First-principles data

| Crystal | System | Method | Remark | net potential-energy increase ΔE<sub>p</sub> after 404.2 fs [eV] | net potential-energy increase ΔE<sub>p</sub> after 488.2 fs [eV] |
|---|---|---|---|---|---|
| Si(100)-(2×1), with one Cl on each dimer atom | one impact of a neutral 75 eV Ar atom, incident along the normal, aimed at a point 0.1 Å from the highest atom, which is Cl, on a line that passes 0.10 Å from Cl 1.9 Å above the top and 0.67 Å from Si at the top, slab at 0 K, depths below the host's highest atom, negative above it | r2SCAN molecular dynamics | one trajectory, not a mean | 35.35 | 31.09 |